First-principles data

Within hybrid DFT (HSE06), ordered GeMgSe<sub>1.5</sub>Te<sub>0.5</sub> [Cm] is found to have a ΔE<sub>f</sub> of -0.7 eV/atom. Within DFT-PBEsol, Cs<sub>2</sub>TlSb(0 1 0) [Imm2] (9.4 Å film) is found to have a VBM depth below vacuum of 2.3 eV. Within rev-vdW-DF2, Pt<sub>3</sub>Pd<sub>2</sub>(1 1 0) [I4/mmm] (7.8 Å film) is found to have a DOS within ~0.2 eV of E<sub>F</sub> of 1.762 states/eV per atom. Within r2SCAN+D4, a sheet of SbSe2 [C2/m] (1 layer) is found to have an E<sub>vac</sub> − E<sub>CBM</sub> of 3.9 eV.